Relaxed structures from a DFT study of Cr on Si's site at the Si core of the Lomer edge dislocation in SiC (F-43m)

They can include metastable forms and reference structures, such as a clean host or a free molecule. Learned potentials proposed many of the starting structures, and made any amorphous part.

The defect in the dipole's cell (C280CrSi279, net moment 2 μB), relaxed in r2SCAN:
560
Lattice="15.3561 -15.482 -1.5404 15.3562 15.482 1.5401 0 0 12.3218" pbc="T T T"
Si 15.311 -13.821 0
C 13.914 -12.653 0
C 16.965 -12.726 0
Si 15.746 -9.397 0
Si 18.825 -9.441 0
Si 12.737 -9.319 0
Si 9.729 -9.207 0
C 14.275 -8.264 0
C 17.311 -8.303 0
C 20.425 -8.344 -0.004
C 8.187 -8.195 0
C 11.27 -8.207 0
Si 6.649 -5.162 0
Si 9.726 -5.162 0
Si 12.735 -5.072 0
Si 15.732 -4.989 0
Si 18.82 -4.947 0
Si 21.966 -4.879 0
Si 25.121 -4.879 0
C 8.187 -4.177 0
C 5.178 -4.059 0
C 11.197 -4.059 0
C 14.165 -3.907 0
C 17.215 -3.86 0
C 20.339 -3.79 0
C 26.748 -3.79 0
C 23.544 -3.692 0
Si 7.037 -1.039 0
Si 9.338 -1.039 0
Si 4.171 -0.681 -0.001
Si 12.203 -0.681 -0.002
Si 1.123 -0.584 0
Si 15.252 -0.584 0
Si 18.356 -0.516 0
Si 28.731 -0.516 0
Si 21.551 -0.364 0
Si 25.537 -0.365 0
C 15.064 -14.907 1.54
Si 14.071 -11.564 1.54
Si 17.116 -11.632 1.54
C 18.747 -10.56 1.54
C 15.659 -10.489 1.54
C 12.675 -10.374 1.54
Si 8.187 -7.183 1.54
Si 11.272 -7.186 1.54
Si 14.286 -7.196 1.54
Si 17.324 -7.192 1.54
Si 20.432 -7.2 1.54
Si 23.544 -7.206 1.54
C 6.641 -6.176 1.54
C 9.734 -6.176 1.541
C 12.777 -6.118 1.54
C 15.787 -6.082 1.54
C 18.865 -6.073 1.54
C 21.988 -6.034 1.54
Si 8.187 -3.175 1.54
Si 5.25 -3.017 1.54
Si 11.125 -3.017 1.54
Si 14.043 -2.823 1.54
Si 17.097 -2.759 1.54
Si 20.256 -2.666 1.54
Si 26.831 -2.666 1.54
Si 23.544 -2.537 1.54
C 6.771 -2.049 1.54
C 9.603 -2.049 1.54
C 3.926 -1.761 1.54
C 12.448 -1.761 1.54
C 15.466 -1.671 1.54
C 18.56 -1.612 1.54
C 28.527 -1.612 1.54
C 21.772 -1.48 1.54
C 25.316 -1.48 1.54
Si 6.216 1.421 1.54
Si 10.159 1.421 1.54
Si 3.042 1.596 1.54
Si 13.333 1.596 1.54
Si 16.42 1.661 1.54
Si 19.44 1.758 1.54
Si 27.648 1.758 1.54
Si 22.255 2.085 1.54
Si 24.832 2.085 1.54
C 8.187 2.344 1.512
C 4.773 2.653 1.541
C 11.601 2.653 1.541
C 14.766 2.756 1.541
C 17.817 2.829 1.54
C 20.702 3.048 1.54
C 26.386 3.048 1.54
C 23.544 3.322 1.54
Si 6.615 5.953 1.541
Si 9.759 5.953 1.541
Si 12.906 6.041 1.541
Si 15.985 6.085 1.541
Si 18.994 6.163 1.54
Si 22.002 6.275 1.54
C 8.187 7.114 1.54
C 11.306 7.138 1.536
C 14.42 7.178 1.54
C 17.456 7.218 1.54
C 20.461 7.275 1.54
Si 18.996 10.41 1.54
Si 12.911 10.535 1.54
Si 15.999 10.493 1.54
C 14.516 11.622 1.54
C 17.566 11.575 1.54
Si 15.311 -13.821 3.081
C 13.914 -12.653 3.081
C 16.965 -12.726 3.081
Si 15.746 -9.397 3.08
Si 18.825 -9.441 3.08
Si 12.737 -9.319 3.081
Si 9.729 -9.207 3.081
C 14.275 -8.264 3.081
C 17.311 -8.303 3.081
C 20.425 -8.344 3.085
C 8.187 -8.195 3.081
C 11.27 -8.207 3.081
Si 6.649 -5.161 3.081
Si 9.726 -5.161 3.081
Si 12.735 -5.072 3.081
Si 15.732 -4.989 3.081
Si 18.82 -4.947 3.081
Si 21.966 -4.879 3.081
Si 25.121 -4.879 3.081
C 8.187 -4.176 3.081
C 5.178 -4.058 3.081
C 11.197 -4.058 3.081
C 14.165 -3.907 3.081
C 17.215 -3.86 3.081
C 20.339 -3.79 3.081
C 26.748 -3.79 3.081
C 23.544 -3.692 3.081
Si 7.036 -1.04 3.081
Si 9.338 -1.04 3.081
Si 4.17 -0.682 3.081
Si 12.204 -0.683 3.081
Si 1.122 -0.584 3.081
Si 15.253 -0.584 3.081
Si 18.356 -0.516 3.081
Si 28.731 -0.516 3.081
Si 21.551 -0.364 3.081
Si 25.537 -0.365 3.081
C 5.884 0.367 3.081
C 10.491 0.366 3.081
C 2.794 0.513 3.081
C 13.58 0.513 3.081
C 16.667 0.575 3.081
C 19.762 0.672 3.081
C 27.325 0.673 3.081
C 22.725 1.068 3.081
C 24.362 1.068 3.081
Cr 8.187 3.55 3.081
Si 4.896 3.764 3.081
Si 11.479 3.764 3.081
Si 14.614 3.85 3.081
Si 17.66 3.918 3.081
Si 20.61 4.1 3.081
Si 26.477 4.1 3.081
Si 23.544 4.287 3.081
C 6.542 4.82 3.081
C 9.833 4.82 3.081
C 12.984 4.922 3.081
C 16.072 4.993 3.081
C 19.056 5.108 3.081
C 22.014 5.269 3.081
C 25.073 5.27 3.081
Si 11.298 8.281 3.081
Si 14.407 8.29 3.081
Si 17.445 8.286 3.081
Si 20.459 8.295 3.081
C 9.743 9.448 3.081
C 12.866 9.409 3.081
C 15.944 9.4 3.081
C 18.954 9.364 3.081
Si 14.634 12.723 3.081
Si 17.688 12.659 3.08
C 16.265 13.811 3.081
C 15.065 -14.907 4.621
Si 14.073 -11.564 4.621
Si 17.122 -11.632 4.62
C 18.759 -10.561 4.62
C 15.663 -10.489 4.621
C 12.677 -10.374 4.621
Si 8.187 -7.183 4.621
Si 11.272 -7.186 4.621
Si 14.287 -7.196 4.621
Si 17.324 -7.192 4.621
Si 20.432 -7.199 4.623
Si 23.544 -7.206 4.62
C 6.641 -6.176 4.621
C 9.734 -6.176 4.621
C 12.777 -6.118 4.621
C 15.787 -6.082 4.621
C 18.865 -6.072 4.622
C 21.988 -6.034 4.622
Si 8.187 -3.175 4.621
Si 5.25 -3.017 4.621
Si 11.125 -3.017 4.621
Si 14.043 -2.823 4.621
Si 17.097 -2.759 4.621
Si 20.256 -2.666 4.621
Si 26.831 -2.666 4.621
Si 23.544 -2.537 4.621
C 6.771 -2.049 4.621
C 9.603 -2.049 4.621
C 3.926 -1.761 4.622
C 12.448 -1.761 4.622
C 15.466 -1.671 4.621
C 18.56 -1.612 4.621
C 28.527 -1.612 4.621
C 21.772 -1.48 4.621
C 25.316 -1.48 4.621
Si 6.215 1.421 4.621
Si 10.16 1.42 4.621
Si 3.042 1.596 4.621
Si 13.333 1.596 4.621
Si 16.42 1.661 4.621
Si 19.44 1.758 4.621
Si 27.648 1.758 4.621
Si 22.255 2.085 4.621
Si 24.832 2.085 4.621
C 8.187 2.344 4.649
C 4.773 2.653 4.62
C 11.602 2.653 4.62
C 14.766 2.756 4.621
C 17.817 2.829 4.621
C 20.702 3.048 4.621
C 26.386 3.048 4.621
C 23.544 3.322 4.621
Si 6.615 5.953 4.62
Si 9.759 5.953 4.62
Si 12.906 6.041 4.621
Si 15.985 6.085 4.621
Si 18.994 6.163 4.621
Si 22.002 6.275 4.621
C 8.187 7.114 4.621
C 11.306 7.138 4.625
C 14.42 7.178 4.621
C 17.456 7.218 4.621
C 20.461 7.275 4.621
Si 18.996 10.41 4.621
Si 12.911 10.535 4.621
Si 15.999 10.493 4.621
C 14.516 11.622 4.621
C 17.566 11.575 4.621
Si 15.312 -13.821 6.161
C 13.915 -12.652 6.161
C 16.967 -12.725 6.161
Si 15.747 -9.397 6.161
Si 18.828 -9.442 6.161
Si 12.737 -9.319 6.161
Si 9.729 -9.207 6.161
C 20.431 -8.352 6.161
C 14.276 -8.265 6.161
C 17.314 -8.304 6.161
C 8.187 -8.195 6.161
C 11.27 -8.207 6.161
Si 6.649 -5.162 6.161
Si 9.726 -5.162 6.161
Si 12.735 -5.072 6.161
Si 15.732 -4.989 6.161
Si 18.82 -4.947 6.162
Si 21.966 -4.878 6.161
Si 25.121 -4.879 6.161
C 8.187 -4.177 6.161
C 5.178 -4.059 6.161
C 11.197 -4.059 6.161
C 14.165 -3.907 6.162
C 17.215 -3.859 6.162
C 20.339 -3.79 6.161
C 26.748 -3.79 6.161
C 23.544 -3.692 6.161
Si 7.037 -1.039 6.162
Si 9.338 -1.04 6.162
Si 4.171 -0.681 6.163
Si 12.203 -0.681 6.163
Si 1.123 -0.584 6.161
Si 15.252 -0.584 6.161
Si 18.356 -0.516 6.161
Si 28.731 -0.516 6.161
Si 21.551 -0.364 6.161
Si 25.537 -0.364 6.161
C 5.886 0.369 6.165
C 10.489 0.369 6.165
C 2.795 0.513 6.162
C 13.58 0.513 6.161
C 16.666 0.575 6.161
C 19.762 0.672 6.161
C 27.325 0.673 6.161
C 22.725 1.068 6.161
C 24.362 1.068 6.161
Si 8.187 3.586 6.158
Si 4.905 3.76 6.16
Si 11.469 3.76 6.16
Si 14.609 3.85 6.161
Si 17.658 3.917 6.161
Si 20.609 4.1 6.161
Si 26.478 4.1 6.161
Si 23.544 4.287 6.161
C 6.595 4.784 6.16
C 9.78 4.784 6.16
C 12.971 4.921 6.16
C 16.068 4.992 6.161
C 19.054 5.108 6.161
C 22.013 5.269 6.161
C 25.074 5.269 6.161
Si 11.299 8.282 6.163
Si 14.407 8.29 6.162
Si 17.444 8.286 6.161
Si 20.459 8.295 6.161
C 9.743 9.448 6.162
C 12.866 9.41 6.163
C 15.944 9.4 6.161
C 18.954 9.364 6.161
Si 14.634 12.723 6.161
Si 17.688 12.659 6.162
C 16.265 13.811 6.161
C 15.066 -14.906 7.701
Si 14.073 -11.564 7.701
Si 17.122 -11.632 7.701
C 18.76 -10.561 7.701
C 15.664 -10.489 7.701
C 12.677 -10.374 7.701
Si 8.187 -7.183 7.701
Si 11.272 -7.187 7.701
Si 14.287 -7.196 7.701
Si 17.325 -7.193 7.701
Si 20.435 -7.203 7.701
Si 23.544 -7.207 7.701
C 6.641 -6.176 7.701
C 9.734 -6.176 7.701
C 12.778 -6.118 7.701
C 15.788 -6.083 7.701
C 18.867 -6.074 7.701
C 21.988 -6.035 7.701
Si 8.187 -3.175 7.702
Si 5.25 -3.017 7.702
Si 11.125 -3.017 7.702
Si 14.042 -2.823 7.702
Si 17.096 -2.758 7.701
Si 20.256 -2.666 7.701
Si 26.831 -2.666 7.701
Si 23.544 -2.536 7.701
C 6.771 -2.049 7.701
C 9.604 -2.049 7.702
C 3.927 -1.761 7.702
C 12.448 -1.761 7.702
C 15.465 -1.671 7.701
C 18.559 -1.611 7.701
C 28.528 -1.611 7.701
C 21.771 -1.48 7.701
C 25.316 -1.48 7.701
Si 6.23 1.433 7.701
Si 10.145 1.433 7.701
Si 3.045 1.597 7.701
Si 13.329 1.597 7.701
Si 16.419 1.661 7.701
Si 19.439 1.758 7.701
Si 27.648 1.758 7.701
Si 22.255 2.086 7.701
Si 24.832 2.085 7.701
C 8.187 2.408 7.701
C 4.778 2.655 7.701
C 11.597 2.655 7.701
C 14.763 2.757 7.701
C 17.816 2.829 7.701
C 20.701 3.048 7.701
C 26.386 3.048 7.701
C 23.544 3.322 7.701
Si 6.621 5.947 7.701
Si 9.753 5.947 7.701
Si 12.903 6.039 7.701
Si 15.984 6.085 7.701
Si 18.994 6.162 7.701
Si 22.002 6.275 7.701
C 8.187 7.111 7.701
C 11.299 7.13 7.702
C 14.417 7.177 7.701
C 17.455 7.217 7.701
C 20.461 7.275 7.701
Si 18.996 10.41 7.701
Si 12.911 10.535 7.702
Si 15.999 10.493 7.702
C 14.516 11.622 7.702
C 17.566 11.575 7.702
Si 15.312 -13.821 9.242
C 13.915 -12.652 9.242
C 16.967 -12.725 9.242
Si 15.747 -9.397 9.242
Si 18.828 -9.442 9.242
Si 12.737 -9.319 9.242
Si 9.729 -9.207 9.242
C 20.431 -8.352 9.241
C 14.276 -8.265 9.242
C 17.314 -8.304 9.242
C 8.187 -8.195 9.242
C 11.27 -8.207 9.242
Si 6.649 -5.162 9.242
Si 9.726 -5.162 9.242
Si 12.735 -5.072 9.241
Si 15.732 -4.989 9.241
Si 18.82 -4.947 9.241
Si 21.966 -4.878 9.241
Si 25.121 -4.879 9.241
C 8.187 -4.177 9.242
C 5.178 -4.059 9.242
C 11.197 -4.059 9.242
C 14.165 -3.908 9.241
C 17.215 -3.86 9.241
C 20.339 -3.79 9.241
C 26.748 -3.79 9.241
C 23.544 -3.692 9.241
Si 7.037 -1.04 9.242
Si 9.338 -1.04 9.242
Si 4.175 -0.679 9.242
Si 12.2 -0.679 9.242
Si 1.124 -0.583 9.242
Si 15.251 -0.583 9.242
Si 18.356 -0.515 9.242
Si 28.732 -0.516 9.241
Si 21.551 -0.364 9.242
Si 25.537 -0.364 9.241
C 5.895 0.376 9.242
C 10.479 0.376 9.242
C 2.797 0.514 9.242
C 13.577 0.514 9.242
C 16.665 0.576 9.242
C 19.761 0.673 9.242
C 27.326 0.673 9.241
C 22.725 1.069 9.242
C 24.362 1.068 9.242
Si 8.187 3.581 9.242
Si 4.906 3.761 9.242
Si 11.468 3.761 9.242
Si 14.608 3.85 9.242
Si 17.658 3.918 9.242
Si 20.609 4.1 9.242
Si 26.478 4.1 9.241
Si 23.544 4.287 9.242
C 6.596 4.784 9.242
C 9.779 4.784 9.242
C 12.971 4.921 9.242
C 16.067 4.992 9.242
C 19.054 5.108 9.242
C 22.013 5.269 9.242
C 25.074 5.269 9.241
Si 11.296 8.279 9.242
Si 14.406 8.289 9.242
Si 17.444 8.286 9.241
Si 20.459 8.295 9.241
C 9.743 9.447 9.242
C 12.864 9.408 9.242
C 15.943 9.399 9.242
C 18.953 9.364 9.242
Si 14.635 12.724 9.242
Si 17.689 12.659 9.242
C 16.266 13.811 9.242
C 15.065 -14.907 10.782
Si 14.073 -11.564 10.782
Si 17.122 -11.632 10.782
C 18.759 -10.561 10.782
C 15.663 -10.489 10.782
C 12.677 -10.374 10.782
Si 8.187 -7.183 10.782
Si 11.272 -7.187 10.782
Si 14.287 -7.196 10.782
Si 17.324 -7.192 10.781
Si 20.432 -7.199 10.78
Si 23.544 -7.206 10.782
C 6.641 -6.176 10.782
C 9.734 -6.176 10.782
C 12.777 -6.118 10.782
C 15.787 -6.082 10.782
C 18.865 -6.072 10.78
C 21.988 -6.034 10.781
Si 8.187 -3.175 10.782
Si 5.25 -3.017 10.782
Si 11.125 -3.017 10.782
Si 14.042 -2.823 10.781
Si 17.097 -2.758 10.781
Si 20.256 -2.666 10.782
Si 26.831 -2.666 10.782
Si 23.544 -2.537 10.782
C 6.771 -2.049 10.782
C 9.604 -2.049 10.782
C 3.927 -1.761 10.781
C 12.448 -1.761 10.781
C 15.465 -1.671 10.782
C 18.56 -1.612 10.782
C 28.528 -1.612 10.782
C 21.771 -1.48 10.782
C 25.316 -1.48 10.782
Si 6.23 1.433 10.783
Si 10.145 1.433 10.783
Si 3.045 1.597 10.782
Si 13.329 1.597 10.782
Si 16.419 1.661 10.782
Si 19.439 1.758 10.782
Si 27.648 1.758 10.782
Si 22.255 2.086 10.782
Si 24.832 2.085 10.782
C 8.187 2.408 10.782
C 4.778 2.655 10.782
C 11.597 2.655 10.782
C 14.763 2.757 10.782
C 17.816 2.829 10.782
C 20.701 3.048 10.782
C 26.386 3.048 10.782
C 23.544 3.322 10.782
Si 6.621 5.947 10.782
Si 9.753 5.946 10.782
Si 12.903 6.039 10.782
Si 15.984 6.085 10.782
Si 18.994 6.162 10.782
Si 22.002 6.275 10.782
C 8.187 7.111 10.782
C 11.299 7.13 10.782
C 14.417 7.177 10.782
C 17.455 7.217 10.782
C 20.461 7.275 10.782
Si 18.996 10.41 10.782
Si 12.911 10.535 10.781
Si 15.999 10.493 10.782
C 14.516 11.622 10.781
C 17.566 11.574 10.782
C 5.886 0.369 12.318
C 10.489 0.369 12.318
C 2.795 0.513 12.322
C 13.58 0.513 12.322
C 16.666 0.575 12.322
C 19.762 0.672 12.322
C 27.325 0.673 12.322
C 22.725 1.068 12.322
C 24.362 1.068 12.322
Si 8.187 3.586 12.326
Si 4.905 3.76 12.324
Si 11.469 3.76 12.324
Si 14.609 3.85 12.322
Si 17.658 3.917 12.322
Si 20.609 4.1 12.322
Si 26.478 4.1 12.322
Si 23.544 4.287 12.322
C 6.595 4.784 12.324
C 9.78 4.784 12.324
C 12.971 4.921 12.323
C 16.068 4.992 12.322
C 19.054 5.108 12.322
C 22.013 5.269 12.322
C 25.074 5.269 12.322
Si 11.299 8.282 12.32
Si 14.407 8.29 12.322
Si 17.444 8.286 12.322
Si 20.459 8.295 12.322
C 9.743 9.448 12.321
C 12.866 9.41 12.321
C 15.944 9.4 12.322
C 18.954 9.364 12.322
Si 14.634 12.723 12.322
Si 17.689 12.659 12.321
C 16.266 13.811 12.322
